{"formula": "HfLa₃P₅", "sg": "#193", "xc": "DFT (r2SCAN)", "formation energy per atom [eV atom⁻¹]": -1.46}
{"formula": "In₃Ag₈La", "sg": "#156", "xc": "DFT (r2SCAN)", "optical reflectivity R at 450 nm [%]": 71, "optical reflectivity R at 550 nm [%]": 73, "optical reflectivity R at 633 nm [%]": 75, "optical reflectivity R at 650 nm [%]": 76}
{"formula": "Al₄GaAu₃Y₂", "sg": "#115", "xc": "DFT (r2SCAN)", "absorption cross section per unit volume of a small sphere in water from 400 to 700 nm [μm²/μm³]": 17, "absorption cross section per unit volume of a small sphere in water from 700 to 1350 nm [μm²/μm³]": 6.9}
{"formula": "C₁₅H₁₄O₆", "sg": "#4", "xc": "r2SCAN+rVV10", "formation energy per atom [eV atom⁻¹]": -0.25}
{"formula": "Ba3Mg2Au4", "sg": "C2/m", "xc": "DFT (r2SCAN)", "average Ba Bader charge [e]": 1.25, "average Mg Bader charge [e]": 1.37, "average Au Bader charge [e]": -1.62}
{"formula": "Ga₂(SeO₃)₃ (gallium selenite)", "sg": "#176", "xc": "DFT (r2SCAN)", "average Ga Bader charge [e]": 2.04, "average Se Bader charge [e]": 2.11, "average O Bader charge [e]": -1.16}
{"formula": "C₂₄H₁₆CuF₆O₄", "sg": "#2", "xc": "r2SCAN+rVV10", "electron occupation of the 2p subshell per oxygen atom": 4.7, "occupied O 2p band center relative to the valence band maximum [eV]": -4.54, "electron occupation of the 2p subshell per fluorine atom": 5.1, "occupied F 2p band center relative to the valence band maximum [eV]": -6.76}
{"formula": "CBr3F", "sg": "Pnma", "xc": "r2SCAN+rVV10", "m_e* along b [m₀]": 1.4, "electron effective mass along the c axis [m₀]": 6.7, "conduction-band effective mass along a [m₀]": 12}
{"formula": "ZnCuPdCa", "sg": "#160", "xc": "DFT (r2SCAN)", "average Bader volume per Ca atom [Å3]": 15.1, "average Bader volume per Pd atom [Å3]": 25.6, "average Bader volume per Cu atom [Å3]": 19.4, "average Bader volume per Zn atom [Å3]": 17.8}
{"formula": "TcRb₂Cl₂F₄", "sg": "#12", "xc": "r2SCAN shifted to the HSE06 gap", "long-wavelength refractive index": 1.63, "electronic part of the relative permittivity (ε_el)": 2.66, "optical constant n at 589 nm": 1.65, "static electronic birefringence": 0.158, "birefringence (λ = 589 nm)": 0.177, "Abbe no.": 39}
{"formula": "Sr5YIn6", "sg": "Immm", "xc": "DFT (r2SCAN)", "electron occupation of the 4d subshell per yttrium atom": 2.1, "centroid of the occupied Y 4d PDOS (E_F = 0) [eV]": -1.99, "electron occupation of the 5s subshell per indium atom": 1.5, "centroid of the occupied In 5s PDOS (E_F = 0) [eV]": -5.28, "electron occupation of the 5p subshell per indium atom": 2.6, "centroid of the occupied In 5p PDOS (E_F = 0) [eV]": -1.43}
{"formula": "Cs2TcF6", "sg": "P-3m1", "xc": "DFT (r2SCAN)", "ratio of bulk modulus to shear modulus": 2.09, "longitudinal elastic wave velocity (v_l) [km s⁻¹]": 2.99, "S-wave velocity V_S [km s⁻¹]": 1.61, "mean sound velocity v_m [km s⁻¹]": 1.80, "Debye temperature [K]": 202, "minimum lattice thermal conductivity [W/(m K)]": 0.49}
{"formula": "C9H9N3O4", "sg": "P-1", "xc": "r2SCAN+rVV10", "rigidity modulus [GPa]": 6.4, "Young's modulus E [GPa]": 17.0, "negative ratio of transverse to axial strain": 0.32, "crystal density [g/cm³]": 1.56, "modulus of hydrostatic compression [GPa]": 14.4, "universal anisotropy index (5G_V/G_R + K_V/K_R − 6)": 9.6}
{"formula": "Ir4Zn5", "sg": "I4/mmm", "xc": "DFT (r2SCAN)", "bulk resistivity times mean free path along the axis where the product is largest [×10⁻¹⁶ Ω m²]": 10.6}
{"formula": "Ni12Al3Si", "sg": "P4/mmm", "xc": "DFT (r2SCAN)", "ω_p [eV]": 3.21, "rms electron group velocity at E_F [×10⁵ m/s]": 2.67, "ρ_0 × λ [×10⁻¹⁶ Ω m²]": 15.2, "minimum plasma frequency [eV]": 2.89, "largest intraband plasma frequency [eV]": 3.36, "figure of merit ρλ along the optimal transport axis [×10⁻¹⁶ Ω m²]": 14.0}
{"formula": "C17H19ClN2O", "sg": "P-1", "xc": "r2SCAN+rVV10", "size of the Cl NMR quadrupolar coupling C_Q [MHz]": 68.9, "highest NQR transition frequency for Cl [MHz]": 34.5}
{"formula": "Sc₂SiAs", "sg": "#63", "xc": "DFT (r2SCAN)", "volume per atom [Å³/atom]": 19.4}
{"formula": "Bi₂Y₆SbSe₃", "sg": "#12", "xc": "r2SCAN+rVV10", "centroid of the occupied Sb 5s PDOS (E_F = 0) [eV]": -9.93, "electron occupation of the 5p subshell per antimony atom": 3.9, "centroid of the occupied Sb 5p PDOS (E_F = 0) [eV]": -2.99, "electron occupation of the 4p subshell per selenium atom": 4.6, "centroid of the occupied Se 4p PDOS (E_F = 0) [eV]": -5.11}
{"formula": "Bi₂Sr₆AsP", "sg": "#14", "xc": "r2SCAN+rVV10", "formation energy per atom [eV atom⁻¹]": -1.23}
{"formula": "AuAgMg₄La₂", "sg": "#38", "xc": "DFT (r2SCAN)", "remark": "metallic, and in good metals electrons carry most of the heat", "ratio of bulk modulus to shear modulus": 2.04, "longitudinal elastic wave velocity (v_l) [km s⁻¹]": 3.89, "S-wave velocity V_S [km s⁻¹]": 2.12, "mean sound velocity v_m [km s⁻¹]": 2.36, "Debye temperature [K]": 240, "minimum lattice thermal conductivity [W/(m K)]": 0.53}
{"formula": "In₃Ni₄Y₂", "sg": "#64", "xc": "DFT (r2SCAN)", "formation energy per atom [eV atom⁻¹]": -0.38}
{"formula": "BeCdS₂", "sg": "#26", "xc": "DFT (r2SCAN)", "stiffness coefficient c44 [GPa]": 31.3, "stiffness coefficient c55 [GPa]": 26.9, "stiffness coefficient c66 [GPa]": 24.5}
{"formula": "BaAl₂Si₂O₈ (barium aluminosilicate)", "sg": "#164", "xc": "hybrid DFT (HSE06)", "computed band gap [eV]": 6.00}
{"formula": "Sn₅PdLa", "sg": "#123", "xc": "DFT (r2SCAN)", "absorptive part of the interband relative permittivity at 0.5 eV": 95, "absorptive part of the interband relative permittivity at 0.75 eV": 91, "absorptive part of the interband relative permittivity at 1 eV": 60, "absorptive part of the interband relative permittivity at 1.25 eV": 48, "absorptive part of the interband relative permittivity at 1.5 eV": 36, "absorptive part of the interband relative permittivity at 2 eV": 24}